Calculations on NiTi2O5 in C2/c (at a temperature of 300 K) with r2SCAN+U yield a phonon thermal conductivity in the a direction inside one 100 nm grain of 5.2 W/mK, a phonon thermal conductivity in the b direction inside one 100 nm grain of 5.4 W/mK and a c-axis κ_ph within one 100 nm crystallite of 6.9 W/mK.
Calculations on o-LuFeO3 (at a temperature of 600 K) with r2SCAN+U yield a phonon thermal conductivity in the a direction inside one 100 nm grain of 2.1 W/mK, a phonon thermal conductivity in the b direction inside one 100 nm grain of 2.0 W/mK and a c-axis κ_ph within one 100 nm crystallite of 2.1 W/mK.